Calculated properties

With DD-PBE0 on HSE06 geometries, we obtain for an O interstitial adjacent to an O interstitial in 4H-silicon carbide (P63mc) (4H polytype, charge -1, spin 1/2, about C1 symmetry, nucleus: C with 4 Si at 1.86 to 1.90 Å, 2.92 Å from the atom with the most spin) (remark: this charge is never the stable one) an isotropic ¹³C hyperfine coupling a of 9.13 MHz, an axial ¹³C hyperfine coupling b (A∥ = a + 2b) of 3.40 MHz and a net spin on the atom (in its Voronoi cell) of 0.029 electrons.

With DD-PBE0 on HSE06 geometries, we obtain for substitutional Cu in diamond (carbon) (charge -2, spin 1/2, about Cs symmetry, nucleus: C with 4 C at 1.53 to 1.55 Å, 3.87 Å from the atom with the most spin, mean of 2 alike) an isotropic ¹³C hyperfine coupling a of 15.9 MHz, an axial ¹³C hyperfine coupling b (A∥ = a + 2b) of 1.63 MHz and a net spin on the atom (in its Voronoi cell) of 0.013 electrons.